Relaxed structures from a DFT study of an adlayer of atomic Cl on Rh(100)

They can include metastable forms and reference structures, such as a clean host or a free molecule. Learned potentials proposed many of the starting structures, and made any amorphous part.

A slab (Cl6Rh80), relaxed in rev-vdW-DF2 with the first 48 atoms held:
86
Lattice="10.7803 0 0 0 10.7803 0 0 0 22.5" pbc="T T F"
Rh 0 0 6
Rh 2.695 0 6
Rh 5.39 0 6
Rh 8.085 0 6
Rh 0 2.695 6
Rh 2.695 2.695 6
Rh 5.39 2.695 6
Rh 8.085 2.695 6
Rh 0 5.39 6
Rh 2.695 5.39 6
Rh 5.39 5.39 6
Rh 8.085 5.39 6
Rh 0 8.085 6
Rh 2.695 8.085 6
Rh 5.39 8.085 6
Rh 8.085 8.085 6
Rh 1.347 1.347 7.906
Rh 4.043 1.347 7.906
Rh 6.738 1.347 7.906
Rh 9.433 1.347 7.906
Rh 1.347 4.043 7.906
Rh 4.043 4.043 7.906
Rh 6.738 4.043 7.906
Rh 9.433 4.043 7.906
Rh 1.347 6.738 7.906
Rh 4.043 6.738 7.906
Rh 6.738 6.738 7.906
Rh 9.433 6.738 7.906
Rh 1.347 9.433 7.906
Rh 4.043 9.433 7.906
Rh 6.738 9.433 7.906
Rh 9.433 9.433 7.906
Rh 0 0 9.811
Rh 2.695 0 9.811
Rh 5.39 0 9.811
Rh 8.085 0 9.811
Rh 0 2.695 9.811
Rh 2.695 2.695 9.811
Rh 5.39 2.695 9.811
Rh 8.085 2.695 9.811
Rh 0 5.39 9.811
Rh 2.695 5.39 9.811
Rh 5.39 5.39 9.811
Rh 8.085 5.39 9.811
Rh 0 8.085 9.811
Rh 2.695 8.085 9.811
Rh 5.39 8.085 9.811
Rh 8.085 8.085 9.811
Rh 4.043 1.339 11.7
Rh 9.433 1.344 11.702
Rh 4.043 4.01 11.745
Rh 9.433 4.015 11.742
Rh 1.35 4.062 11.701
Rh 6.735 4.062 11.701
Rh 4.042 6.742 11.715
Rh 9.433 6.742 11.702
Rh 1.364 9.415 11.711
Rh 6.721 9.415 11.711
Rh 4.043 9.455 11.745
Rh 1.33 1.361 11.762
Rh 6.755 1.361 11.762
Rh 1.346 6.737 11.771
Rh 6.739 6.737 11.771
Rh 9.433 9.464 11.751
Rh 2.698 2.703 13.594
Rh 5.387 2.702 13.594
Rh 8.086 2.713 13.592
Rh 10.779 2.712 13.592
Rh 0.025 5.429 13.582
Rh 2.668 5.429 13.577
Rh 5.416 5.428 13.576
Rh 8.06 5.429 13.582
Rh 0.029 8.045 13.583
Rh 8.056 8.046 13.582
Rh 2.655 8.082 13.623
Rh 5.43 8.081 13.623
Rh 2.733 10.741 13.573
Rh 5.353 10.74 13.572
Rh 0.008 10.759 13.601
Rh 8.077 10.759 13.601
Cl 1.437 1.251 15.226
Cl 6.647 1.25 15.226
Cl 4.042 4.21 15.214
Cl 9.432 4.195 15.213
Cl 9.433 9.243 15.22
Cl 4.042 8.123 15.54

A slab (Cl8Rh80), relaxed in rev-vdW-DF2 with the first 48 atoms held:
88
Lattice="10.7803 0 0 0 10.7803 0 0 0 22.5" pbc="T T F"
Rh 0 0 6
Rh 2.695 0 6
Rh 5.39 0 6
Rh 8.085 0 6
Rh 0 2.695 6
Rh 2.695 2.695 6
Rh 5.39 2.695 6
Rh 8.085 2.695 6
Rh 0 5.39 6
Rh 2.695 5.39 6
Rh 5.39 5.39 6
Rh 8.085 5.39 6
Rh 0 8.085 6
Rh 2.695 8.085 6
Rh 5.39 8.085 6
Rh 8.085 8.085 6
Rh 1.347 1.347 7.906
Rh 4.043 1.347 7.906
Rh 6.738 1.347 7.906
Rh 9.433 1.347 7.906
Rh 1.347 4.043 7.906
Rh 4.043 4.043 7.906
Rh 6.738 4.043 7.906
Rh 9.433 4.043 7.906
Rh 1.347 6.738 7.906
Rh 4.043 6.738 7.906
Rh 6.738 6.738 7.906
Rh 9.433 6.738 7.906
Rh 1.347 9.433 7.906
Rh 4.043 9.433 7.906
Rh 6.738 9.433 7.906
Rh 9.433 9.433 7.906
Rh 0 0 9.811
Rh 2.695 0 9.811
Rh 5.39 0 9.811
Rh 8.085 0 9.811
Rh 0 2.695 9.811
Rh 2.695 2.695 9.811
Rh 5.39 2.695 9.811
Rh 8.085 2.695 9.811
Rh 0 5.39 9.811
Rh 2.695 5.39 9.811
Rh 5.39 5.39 9.811
Rh 8.085 5.39 9.811
Rh 0 8.085 9.811
Rh 2.695 8.085 9.811
Rh 5.39 8.085 9.811
Rh 8.085 8.085 9.811
Rh 1.348 1.338 11.726
Rh 6.738 1.338 11.726
Rh 4.043 1.357 11.726
Rh 9.433 1.357 11.726
Rh 4.043 4.034 11.726
Rh 9.433 4.034 11.726
Rh 1.348 4.052 11.726
Rh 6.737 4.052 11.726
Rh 1.348 6.729 11.726
Rh 4.042 6.747 11.726
Rh 6.738 6.729 11.726
Rh 9.433 6.747 11.726
Rh 1.347 9.442 11.726
Rh 4.043 9.423 11.726
Rh 6.738 9.442 11.726
Rh 9.433 9.424 11.726
Rh 0.037 0.001 13.598
Rh 2.659 0.001 13.598
Rh 5.427 0.001 13.598
Rh 8.048 0.001 13.598
Rh 2.732 2.696 13.598
Rh 5.353 2.696 13.598
Rh 8.122 2.696 13.598
Rh 10.744 2.696 13.598
Rh 0.037 5.391 13.598
Rh 2.658 5.391 13.598
Rh 5.427 5.391 13.597
Rh 8.048 5.391 13.598
Rh 2.731 8.086 13.598
Rh 5.354 8.086 13.598
Rh 8.122 8.086 13.598
Rh 10.743 8.086 13.598
Cl 4.043 0.001 15.513
Cl 9.433 0.001 15.513
Cl 1.348 2.696 15.513
Cl 6.738 2.696 15.513
Cl 4.043 5.391 15.513
Cl 9.433 5.391 15.513
Cl 1.348 8.086 15.513
Cl 6.738 8.085 15.513

A slab (Cl8Rh80), relaxed in rev-vdW-DF2 with the first 48 atoms held:
88
Lattice="10.7803 0 0 0 10.7803 0 0 0 22.5" pbc="T T F"
Rh 0 0 6
Rh 2.695 0 6
Rh 5.39 0 6
Rh 8.085 0 6
Rh 0 2.695 6
Rh 2.695 2.695 6
Rh 5.39 2.695 6
Rh 8.085 2.695 6
Rh 0 5.39 6
Rh 2.695 5.39 6
Rh 5.39 5.39 6
Rh 8.085 5.39 6
Rh 0 8.085 6
Rh 2.695 8.085 6
Rh 5.39 8.085 6
Rh 8.085 8.085 6
Rh 1.347 1.347 7.906
Rh 4.043 1.347 7.906
Rh 6.738 1.347 7.906
Rh 9.433 1.347 7.906
Rh 1.347 4.043 7.906
Rh 4.043 4.043 7.906
Rh 6.738 4.043 7.906
Rh 9.433 4.043 7.906
Rh 1.347 6.738 7.906
Rh 4.043 6.738 7.906
Rh 6.738 6.738 7.906
Rh 9.433 6.738 7.906
Rh 1.347 9.433 7.906
Rh 4.043 9.433 7.906
Rh 6.738 9.433 7.906
Rh 9.433 9.433 7.906
Rh 0 0 9.811
Rh 2.695 0 9.811
Rh 5.39 0 9.811
Rh 8.085 0 9.811
Rh 0 2.695 9.811
Rh 2.695 2.695 9.811
Rh 5.39 2.695 9.811
Rh 8.085 2.695 9.811
Rh 0 5.39 9.811
Rh 2.695 5.39 9.811
Rh 5.39 5.39 9.811
Rh 8.085 5.39 9.811
Rh 0 8.085 9.811
Rh 2.695 8.085 9.811
Rh 5.39 8.085 9.811
Rh 8.085 8.085 9.811
Rh 1.348 1.348 11.683
Rh 6.738 1.347 11.683
Rh 4.043 4.043 11.684
Rh 9.433 4.043 11.684
Rh 1.348 6.738 11.684
Rh 6.737 6.737 11.683
Rh 4.043 9.433 11.683
Rh 9.433 9.433 11.683
Rh 4.044 1.347 11.78
Rh 9.433 1.347 11.782
Rh 1.347 4.042 11.781
Rh 6.737 4.043 11.781
Rh 4.042 6.738 11.781
Rh 9.433 6.738 11.78
Rh 1.347 9.433 11.78
Rh 6.737 9.433 11.781
Rh 0.001 -0.001 13.603
Rh 2.695 0 13.601
Rh 5.39 0 13.603
Rh 8.086 0 13.604
Rh 0 2.695 13.605
Rh 2.696 2.695 13.603
Rh 5.391 2.695 13.602
Rh 8.085 2.695 13.603
Rh -0.001 5.391 13.602
Rh 2.695 5.39 13.603
Rh 5.39 5.39 13.604
Rh 8.085 5.39 13.603
Rh -0.001 8.085 13.603
Rh 2.695 8.086 13.604
Rh 5.39 8.085 13.603
Rh 8.085 8.085 13.602
Cl 4.04 1.35 15.247
Cl 9.434 1.349 15.248
Cl 1.347 4.044 15.248
Cl 6.738 4.043 15.248
Cl 4.045 6.738 15.248
Cl 9.432 6.739 15.247
Cl 1.348 9.43 15.248
Cl 6.736 9.437 15.248

A slab (Cl8Rh80), relaxed in rev-vdW-DF2 with the first 48 atoms held:
88
Lattice="10.7803 0 0 0 10.7803 0 0 0 22.5" pbc="T T F"
Rh 0 0 6
Rh 2.695 0 6
Rh 5.39 0 6
Rh 8.085 0 6
Rh 0 2.695 6
Rh 2.695 2.695 6
Rh 5.39 2.695 6
Rh 8.085 2.695 6
Rh 0 5.39 6
Rh 2.695 5.39 6
Rh 5.39 5.39 6
Rh 8.085 5.39 6
Rh 0 8.085 6
Rh 2.695 8.085 6
Rh 5.39 8.085 6
Rh 8.085 8.085 6
Rh 1.347 1.347 7.906
Rh 4.043 1.347 7.906
Rh 6.738 1.347 7.906
Rh 9.433 1.347 7.906
Rh 1.347 4.043 7.906
Rh 4.043 4.043 7.906
Rh 6.738 4.043 7.906
Rh 9.433 4.043 7.906
Rh 1.347 6.738 7.906
Rh 4.043 6.738 7.906
Rh 6.738 6.738 7.906
Rh 9.433 6.738 7.906
Rh 1.347 9.433 7.906
Rh 4.043 9.433 7.906
Rh 6.738 9.433 7.906
Rh 9.433 9.433 7.906
Rh 0 0 9.811
Rh 2.695 0 9.811
Rh 5.39 0 9.811
Rh 8.085 0 9.811
Rh 0 2.695 9.811
Rh 2.695 2.695 9.811
Rh 5.39 2.695 9.811
Rh 8.085 2.695 9.811
Rh 0 5.39 9.811
Rh 2.695 5.39 9.811
Rh 5.39 5.39 9.811
Rh 8.085 5.39 9.811
Rh 0 8.085 9.811
Rh 2.695 8.085 9.811
Rh 5.39 8.085 9.811
Rh 8.085 8.085 9.811
Rh 6.76 1.336 11.726
Rh 9.444 1.325 11.726
Rh 1.336 1.37 11.726
Rh 4.02 1.359 11.726
Rh 4.065 4.031 11.726
Rh 6.749 4.02 11.726
Rh 1.325 4.054 11.726
Rh 9.421 4.065 11.726
Rh 1.37 6.726 11.726
Rh 4.054 6.715 11.726
Rh 9.41 6.749 11.725
Rh 6.726 6.76 11.726
Rh 1.359 9.41 11.726
Rh 6.715 9.444 11.726
Rh 9.455 9.421 11.726
Rh 4.031 9.455 11.726
Rh 2.728 0.007 13.594
Rh 8.092 0.033 13.596
Rh 0.033 2.702 13.594
Rh 2.688 2.662 13.594
Rh 5.397 2.728 13.596
Rh 8.052 2.688 13.595
Rh 2.702 5.423 13.596
Rh 5.357 5.383 13.596
Rh 8.118 5.397 13.594
Rh 10.773 5.357 13.594
Rh 0.007 8.118 13.595
Rh 2.662 8.078 13.595
Rh 5.423 8.092 13.594
Rh 8.078 8.052 13.594
Rh 5.383 10.747 13.594
Rh 10.747 10.773 13.595
Cl 5.389 1.346 15.511
Cl 9.434 2.69 15.511
Cl 2.696 4.041 15.511
Cl 6.739 5.385 15.511
Cl 10.778 6.737 15.511
Cl 4.043 8.079 15.511
Cl 8.086 9.431 15.511
Cl 1.348 10.775 15.511

A slab (Cl8Rh80), relaxed in rev-vdW-DF2 with the first 48 atoms held:
88
Lattice="10.7803 0 0 0 10.7803 0 0 0 22.5" pbc="T T F"
Rh 0 0 6
Rh 2.695 0 6
Rh 5.39 0 6
Rh 8.085 0 6
Rh 0 2.695 6
Rh 2.695 2.695 6
Rh 5.39 2.695 6
Rh 8.085 2.695 6
Rh 0 5.39 6
Rh 2.695 5.39 6
Rh 5.39 5.39 6
Rh 8.085 5.39 6
Rh 0 8.085 6
Rh 2.695 8.085 6
Rh 5.39 8.085 6
Rh 8.085 8.085 6
Rh 1.347 1.347 7.906
Rh 4.043 1.347 7.906
Rh 6.738 1.347 7.906
Rh 9.433 1.347 7.906
Rh 1.347 4.043 7.906
Rh 4.043 4.043 7.906
Rh 6.738 4.043 7.906
Rh 9.433 4.043 7.906
Rh 1.347 6.738 7.906
Rh 4.043 6.738 7.906
Rh 6.738 6.738 7.906
Rh 9.433 6.738 7.906
Rh 1.347 9.433 7.906
Rh 4.043 9.433 7.906
Rh 6.738 9.433 7.906
Rh 9.433 9.433 7.906
Rh 0 0 9.811
Rh 2.695 0 9.811
Rh 5.39 0 9.811
Rh 8.085 0 9.811
Rh 0 2.695 9.811
Rh 2.695 2.695 9.811
Rh 5.39 2.695 9.811
Rh 8.085 2.695 9.811
Rh 0 5.39 9.811
Rh 2.695 5.39 9.811
Rh 5.39 5.39 9.811
Rh 8.085 5.39 9.811
Rh 0 8.085 9.811
Rh 2.695 8.085 9.811
Rh 5.39 8.085 9.811
Rh 8.085 8.085 9.811
Rh 9.433 1.329 11.729
Rh 1.337 1.36 11.725
Rh 4.043 1.356 11.748
Rh 6.748 1.36 11.725
Rh 1.321 4.048 11.723
Rh 4.043 4.028 11.708
Rh 6.765 4.048 11.723
Rh 9.433 4.073 11.732
Rh 1.375 6.732 11.723
Rh 4.043 6.707 11.732
Rh 6.711 6.732 11.723
Rh 9.433 6.752 11.707
Rh 1.358 9.42 11.725
Rh 6.727 9.42 11.725
Rh 9.433 9.425 11.747
Rh 4.043 9.45 11.729
Rh 2.735 0.009 13.61
Rh 5.351 0.009 13.61
Rh 2.697 2.642 13.587
Rh 5.388 2.642 13.587
Rh 0.028 2.69 13.591
Rh 8.057 2.69 13.591
Rh 2.704 5.406 13.589
Rh 5.381 5.406 13.589
Rh 8.095 5.374 13.588
Rh 10.771 5.374 13.588
Rh 2.666 8.09 13.591
Rh 5.419 8.09 13.591
Rh 8.088 8.138 13.586
Rh 10.778 8.138 13.586
Rh 8.125 10.771 13.61
Rh 10.741 10.771 13.611
Cl 6.737 -0.001 15.516
Cl 9.433 2.857 15.506
Cl 2.392 3.991 15.479
Cl 5.694 3.991 15.479
Cl 0.304 6.788 15.479
Cl 7.783 6.789 15.479
Cl 4.043 7.917 15.506
Cl 1.348 10.779 15.516

A slab (Cl9Rh80), relaxed in rev-vdW-DF2 with the first 48 atoms held:
89
Lattice="10.7803 0 0 0 10.7803 0 0 0 22.5" pbc="T T F"
Rh 0 0 6
Rh 2.695 0 6
Rh 5.39 0 6
Rh 8.085 0 6
Rh 0 2.695 6
Rh 2.695 2.695 6
Rh 5.39 2.695 6
Rh 8.085 2.695 6
Rh 0 5.39 6
Rh 2.695 5.39 6
Rh 5.39 5.39 6
Rh 8.085 5.39 6
Rh 0 8.085 6
Rh 2.695 8.085 6
Rh 5.39 8.085 6
Rh 8.085 8.085 6
Rh 1.347 1.347 7.906
Rh 4.043 1.347 7.906
Rh 6.738 1.347 7.906
Rh 9.433 1.347 7.906
Rh 1.347 4.043 7.906
Rh 4.043 4.043 7.906
Rh 6.738 4.043 7.906
Rh 9.433 4.043 7.906
Rh 1.347 6.738 7.906
Rh 4.043 6.738 7.906
Rh 6.738 6.738 7.906
Rh 9.433 6.738 7.906
Rh 1.347 9.433 7.906
Rh 4.043 9.433 7.906
Rh 6.738 9.433 7.906
Rh 9.433 9.433 7.906
Rh 0 0 9.811
Rh 2.695 0 9.811
Rh 5.39 0 9.811
Rh 8.085 0 9.811
Rh 0 2.695 9.811
Rh 2.695 2.695 9.811
Rh 5.39 2.695 9.811
Rh 8.085 2.695 9.811
Rh 0 5.39 9.811
Rh 2.695 5.39 9.811
Rh 5.39 5.39 9.811
Rh 8.085 5.39 9.811
Rh 0 8.085 9.811
Rh 2.695 8.085 9.811
Rh 5.39 8.085 9.811
Rh 8.085 8.085 9.811
Rh 9.433 1.327 11.713
Rh 1.33 1.36 11.721
Rh 6.755 1.36 11.721
Rh 1.337 4.027 11.741
Rh 4.043 4.035 11.705
Rh 6.748 4.027 11.741
Rh 9.433 4.075 11.727
Rh 1.371 6.732 11.713
Rh 4.043 6.706 11.718
Rh 6.714 6.732 11.713
Rh 9.433 6.747 11.701
Rh 1.376 9.433 11.735
Rh 4.043 9.435 11.72
Rh 6.71 9.433 11.735
Rh 9.433 9.408 11.719
Rh 4.043 1.35 11.781
Rh 8.158 0.001 13.585
Rh 10.708 0.001 13.585
Rh 0.003 2.692 13.591
Rh 2.649 2.694 13.641
Rh 5.436 2.694 13.641
Rh 8.082 2.692 13.591
Rh 2.712 5.439 13.576
Rh 5.374 5.439 13.575
Rh 8.097 5.376 13.588
Rh 10.769 5.376 13.588
Rh 2.663 8.063 13.589
Rh 5.423 8.063 13.589
Rh 8.094 8.128 13.573
Rh 10.771 8.128 13.573
Rh 2.659 10.733 13.653
Rh 5.426 10.733 13.653
Cl 4.043 1.285 15.166
Cl 9.433 2.842 15.521
Cl 2.328 4.151 15.512
Cl 5.757 4.151 15.513
Cl 0.273 6.797 15.48
Cl 7.812 6.797 15.48
Cl 4.043 7.984 15.517
Cl 1.13 10.478 15.55
Cl 6.955 10.478 15.55

A slab (Cl9Rh80), relaxed in rev-vdW-DF2 with the first 48 atoms held:
89
Lattice="10.7803 0 0 0 10.7803 0 0 0 22.5" pbc="T T F"
Rh 0 0 6
Rh 2.695 0 6
Rh 5.39 0 6
Rh 8.085 0 6
Rh 0 2.695 6
Rh 2.695 2.695 6
Rh 5.39 2.695 6
Rh 8.085 2.695 6
Rh 0 5.39 6
Rh 2.695 5.39 6
Rh 5.39 5.39 6
Rh 8.085 5.39 6
Rh 0 8.085 6
Rh 2.695 8.085 6
Rh 5.39 8.085 6
Rh 8.085 8.085 6
Rh 1.347 1.347 7.906
Rh 4.043 1.347 7.906
Rh 6.738 1.347 7.906
Rh 9.433 1.347 7.906
Rh 1.347 4.043 7.906
Rh 4.043 4.043 7.906
Rh 6.738 4.043 7.906
Rh 9.433 4.043 7.906
Rh 1.347 6.738 7.906
Rh 4.043 6.738 7.906
Rh 6.738 6.738 7.906
Rh 9.433 6.738 7.906
Rh 1.347 9.433 7.906
Rh 4.043 9.433 7.906
Rh 6.738 9.433 7.906
Rh 9.433 9.433 7.906
Rh 0 0 9.811
Rh 2.695 0 9.811
Rh 5.39 0 9.811
Rh 8.085 0 9.811
Rh 0 2.695 9.811
Rh 2.695 2.695 9.811
Rh 5.39 2.695 9.811
Rh 8.085 2.695 9.811
Rh 0 5.39 9.811
Rh 2.695 5.39 9.811
Rh 5.39 5.39 9.811
Rh 8.085 5.39 9.811
Rh 0 8.085 9.811
Rh 2.695 8.085 9.811
Rh 5.39 8.085 9.811
Rh 8.085 8.085 9.811
Rh 4.043 1.303 11.738
Rh 1.371 1.37 11.704
Rh 6.715 1.37 11.705
Rh 1.303 4.043 11.738
Rh 4.042 4.043 11.678
Rh 6.781 4.043 11.739
Rh 9.432 4.043 11.705
Rh 1.37 6.715 11.705
Rh 6.715 6.715 11.705
Rh 4.043 6.781 11.739
Rh 4.043 9.433 11.705
Rh 9.433 9.433 11.677
Rh 9.433 1.353 11.783
Rh 9.433 6.733 11.783
Rh 1.353 9.433 11.783
Rh 6.733 9.433 11.783
Rh 2.692 2.692 13.53
Rh 5.392 2.692 13.53
Rh 2.692 5.392 13.53
Rh 5.392 5.391 13.529
Rh 0.007 0.006 13.592
Rh 2.684 0.032 13.64
Rh 5.401 0.032 13.64
Rh 8.079 0.006 13.592
Rh 0.031 2.684 13.64
Rh 8.053 2.685 13.64
Rh 0.032 5.401 13.64
Rh 8.053 5.4 13.64
Rh 0.006 8.079 13.592
Rh 2.685 8.054 13.64
Rh 5.4 8.053 13.64
Rh 8.079 8.079 13.592
Cl 4.037 4.037 15.146
Cl 9.433 1.234 15.232
Cl 9.431 6.851 15.232
Cl 1.233 9.43 15.233
Cl 6.851 9.432 15.232
Cl 4.043 0.606 15.528
Cl 0.608 4.042 15.527
Cl 7.471 4.043 15.527
Cl 4.042 7.469 15.526

A slab (Cl9Rh80), relaxed in rev-vdW-DF2 with the first 48 atoms held:
89
Lattice="10.7803 0 0 0 10.7803 0 0 0 22.5" pbc="T T F"
Rh 0 0 6
Rh 2.695 0 6
Rh 5.39 0 6
Rh 8.085 0 6
Rh 0 2.695 6
Rh 2.695 2.695 6
Rh 5.39 2.695 6
Rh 8.085 2.695 6
Rh 0 5.39 6
Rh 2.695 5.39 6
Rh 5.39 5.39 6
Rh 8.085 5.39 6
Rh 0 8.085 6
Rh 2.695 8.085 6
Rh 5.39 8.085 6
Rh 8.085 8.085 6
Rh 1.347 1.347 7.906
Rh 4.043 1.347 7.906
Rh 6.738 1.347 7.906
Rh 9.433 1.347 7.906
Rh 1.347 4.043 7.906
Rh 4.043 4.043 7.906
Rh 6.738 4.043 7.906
Rh 9.433 4.043 7.906
Rh 1.347 6.738 7.906
Rh 4.043 6.738 7.906
Rh 6.738 6.738 7.906
Rh 9.433 6.738 7.906
Rh 1.347 9.433 7.906
Rh 4.043 9.433 7.906
Rh 6.738 9.433 7.906
Rh 9.433 9.433 7.906
Rh 0 0 9.811
Rh 2.695 0 9.811
Rh 5.39 0 9.811
Rh 8.085 0 9.811
Rh 0 2.695 9.811
Rh 2.695 2.695 9.811
Rh 5.39 2.695 9.811
Rh 8.085 2.695 9.811
Rh 0 5.39 9.811
Rh 2.695 5.39 9.811
Rh 5.39 5.39 9.811
Rh 8.085 5.39 9.811
Rh 0 8.085 9.811
Rh 2.695 8.085 9.811
Rh 5.39 8.085 9.811
Rh 8.085 8.085 9.811
Rh 1.366 1.346 11.733
Rh 6.719 1.346 11.733
Rh 9.433 1.324 11.723
Rh 4.043 1.363 11.72
Rh 1.333 4.043 11.711
Rh 6.752 4.043 11.711
Rh 9.433 4.043 11.734
Rh 1.366 6.739 11.733
Rh 4.043 6.723 11.72
Rh 6.719 6.739 11.733
Rh 9.433 6.761 11.723
Rh 1.382 9.433 11.725
Rh 4.043 9.433 11.695
Rh 6.703 9.433 11.725
Rh 9.433 9.433 11.704
Rh 4.043 4.043 11.784
Rh 8.098 0.027 13.579
Rh 10.767 0.027 13.579
Rh 2.658 2.664 13.643
Rh 5.427 2.664 13.643
Rh 8.159 2.698 13.585
Rh 10.706 2.698 13.586
Rh 2.658 5.421 13.643
Rh 5.427 5.421 13.643
Rh 8.159 5.388 13.586
Rh 10.706 5.388 13.586
Rh 2.664 8.107 13.586
Rh 5.421 8.107 13.586
Rh 8.098 8.058 13.579
Rh 10.767 8.058 13.579
Rh 2.664 10.759 13.586
Rh 5.421 10.759 13.586
Cl 4.043 4.043 15.172
Cl 4.042 0.268 15.491
Cl 1.132 2.302 15.527
Cl 6.953 2.302 15.526
Cl 1.132 5.783 15.527
Cl 6.953 5.783 15.527
Cl 4.042 7.816 15.491
Cl 0.372 9.433 15.469
Cl 7.711 9.433 15.469

A slab (Cl9Rh80), relaxed in rev-vdW-DF2 with the first 48 atoms held:
89
Lattice="10.7803 0 0 0 10.7803 0 0 0 22.5" pbc="T T F"
Rh 0 0 6
Rh 2.695 0 6
Rh 5.39 0 6
Rh 8.085 0 6
Rh 0 2.695 6
Rh 2.695 2.695 6
Rh 5.39 2.695 6
Rh 8.085 2.695 6
Rh 0 5.39 6
Rh 2.695 5.39 6
Rh 5.39 5.39 6
Rh 8.085 5.39 6
Rh 0 8.085 6
Rh 2.695 8.085 6
Rh 5.39 8.085 6
Rh 8.085 8.085 6
Rh 1.347 1.347 7.906
Rh 4.043 1.347 7.906
Rh 6.738 1.347 7.906
Rh 9.433 1.347 7.906
Rh 1.347 4.043 7.906
Rh 4.043 4.043 7.906
Rh 6.738 4.043 7.906
Rh 9.433 4.043 7.906
Rh 1.347 6.738 7.906
Rh 4.043 6.738 7.906
Rh 6.738 6.738 7.906
Rh 9.433 6.738 7.906
Rh 1.347 9.433 7.906
Rh 4.043 9.433 7.906
Rh 6.738 9.433 7.906
Rh 9.433 9.433 7.906
Rh 0 0 9.811
Rh 2.695 0 9.811
Rh 5.39 0 9.811
Rh 8.085 0 9.811
Rh 0 2.695 9.811
Rh 2.695 2.695 9.811
Rh 5.39 2.695 9.811
Rh 8.085 2.695 9.811
Rh 0 5.39 9.811
Rh 2.695 5.39 9.811
Rh 5.39 5.39 9.811
Rh 8.085 5.39 9.811
Rh 0 8.085 9.811
Rh 2.695 8.085 9.811
Rh 5.39 8.085 9.811
Rh 8.085 8.085 9.811
Rh 6.768 1.343 11.744
Rh 9.426 1.349 11.708
Rh 1.336 1.358 11.73
Rh 4.048 1.378 11.739
Rh 1.337 4.033 11.736
Rh 4.03 4.017 11.723
Rh 6.761 4.043 11.716
Rh 9.439 4.078 11.723
Rh 4.039 6.704 11.72
Rh 6.715 6.739 11.724
Rh 9.433 6.744 11.709
Rh 1.352 6.756 11.742
Rh 1.361 9.429 11.713
Rh 6.723 9.418 11.717
Rh 4.051 9.455 11.708
Rh 9.414 9.412 11.76
Rh 0.063 0.065 13.541
Rh 0.021 2.701 13.585
Rh 5.401 2.65 13.581
Rh 8.064 2.712 13.593
Rh 10.769 5.348 13.584
Rh 2.708 5.444 13.565
Rh 5.38 5.407 13.586
Rh 8.102 5.353 13.582
Rh 2.686 8.087 13.584
Rh 5.398 8.087 13.587
Rh 8.036 8.089 13.596
Rh 2.701 10.702 13.562
Rh 5.328 10.771 13.577
Rh 8.091 0.007 13.676
Rh 2.689 2.667 13.749
Rh 0.022 8.121 13.663
Cl 9.694 9.732 15.261
Cl 6.558 0.241 15.54
Cl 9.456 2.781 15.521
Cl 5.721 3.985 15.479
Cl 2.479 4.248 15.538
Cl 0.272 6.656 15.519
Cl 7.725 6.715 15.492
Cl 4.044 7.996 15.52
Cl 2.652 1.033 15.578

A slab (Cl10Rh80), relaxed in rev-vdW-DF2 with the first 48 atoms held:
90
Lattice="10.7803 0 0 0 10.7803 0 0 0 22.5" pbc="T T F"
Rh 0 0 6
Rh 2.695 0 6
Rh 5.39 0 6
Rh 8.085 0 6
Rh 0 2.695 6
Rh 2.695 2.695 6
Rh 5.39 2.695 6
Rh 8.085 2.695 6
Rh 0 5.39 6
Rh 2.695 5.39 6
Rh 5.39 5.39 6
Rh 8.085 5.39 6
Rh 0 8.085 6
Rh 2.695 8.085 6
Rh 5.39 8.085 6
Rh 8.085 8.085 6
Rh 1.347 1.347 7.906
Rh 4.043 1.347 7.906
Rh 6.738 1.347 7.906
Rh 9.433 1.347 7.906
Rh 1.347 4.043 7.906
Rh 4.043 4.043 7.906
Rh 6.738 4.043 7.906
Rh 9.433 4.043 7.906
Rh 1.347 6.738 7.906
Rh 4.043 6.738 7.906
Rh 6.738 6.738 7.906
Rh 9.433 6.738 7.906
Rh 1.347 9.433 7.906
Rh 4.043 9.433 7.906
Rh 6.738 9.433 7.906
Rh 9.433 9.433 7.906
Rh 0 0 9.811
Rh 2.695 0 9.811
Rh 5.39 0 9.811
Rh 8.085 0 9.811
Rh 0 2.695 9.811
Rh 2.695 2.695 9.811
Rh 5.39 2.695 9.811
Rh 8.085 2.695 9.811
Rh 0 5.39 9.811
Rh 2.695 5.39 9.811
Rh 5.39 5.39 9.811
Rh 8.085 5.39 9.811
Rh 0 8.085 9.811
Rh 2.695 8.085 9.811
Rh 5.39 8.085 9.811
Rh 8.085 8.085 9.811
Rh 1.348 1.347 11.694
Rh 4.005 1.347 11.716
Rh 6.738 1.348 11.693
Rh 9.47 1.347 11.716
Rh 1.348 4.047 11.702
Rh 6.738 4.007 11.717
Rh 4.045 6.738 11.699
Rh 9.43 6.738 11.699
Rh 1.347 9.428 11.702
Rh 6.738 9.468 11.717
Rh 4.043 4.058 11.754
Rh 9.433 4.058 11.754
Rh 1.348 6.737 11.781
Rh 6.738 6.738 11.772
Rh 4.043 9.417 11.754
Rh 9.432 9.417 11.754
Rh 2.721 0.028 13.582
Rh 5.404 0.004 13.577
Rh 8.072 0.004 13.577
Rh 10.754 0.028 13.582
Rh 2.721 2.666 13.582
Rh 5.404 2.691 13.577
Rh 8.072 2.691 13.577
Rh 10.754 2.667 13.582
Rh 5.407 5.341 13.628
Rh 8.068 5.341 13.628
Rh 2.698 5.36 13.629
Rh 10.778 5.36 13.629
Rh 2.698 8.115 13.629
Rh 5.407 8.135 13.628
Rh 8.068 8.135 13.628
Rh 10.778 8.115 13.629
Cl 1.348 6.737 15.166
Cl 6.738 6.737 15.155
Cl 5.042 1.347 15.491
Cl 8.435 1.347 15.49
Cl 1.348 2.908 15.493
Cl 4.087 4.819 15.532
Cl 9.389 4.819 15.532
Cl 4.087 8.655 15.532
Cl 9.389 8.655 15.532
Cl 1.348 10.566 15.493
